DFT results

crystal & space group & functional & result \\
\hline
NbSbSc & I4/mmm & DFT (r2SCAN) & smallest niobium–niobium separation d$_{min}$ 2.89 Å; shortest Sc–Sb bond length 2.92 Å \\
Cs4PbS3 & P21 & r2SCAN+rVV10 & average QTAIM atomic volume of Cs 39.9 Å^3; average QTAIM atomic volume of Pb 36.0 Å^3; average QTAIM atomic volume of S 39.1 Å^3 \\
B$_{2}$CoTi$_{2}$ & P4/mbm & DFT (r2SCAN) & n(Ti 3d) per atom summed over filled states 2.9; E$_{F}$-referenced center of mass of the occupied Ti 3d partial DOS -2.35 eV; n(Co 3d) per atom summed over filled states 7.7; E$_{F}$-referenced center of mass of the occupied Co 3d partial DOS -2.47 eV; n(B 2p) per atom summed over filled states 2.7; E$_{F}$-referenced center of mass of the occupied B 2p partial DOS -3.36 eV \\
AgIn$_{12}$Sn$_{6}$ & R$\bar{3}$ & DFT (r2SCAN) & D(E$_{F}$) with spin-orbit interaction 0.43 per eV per atom \\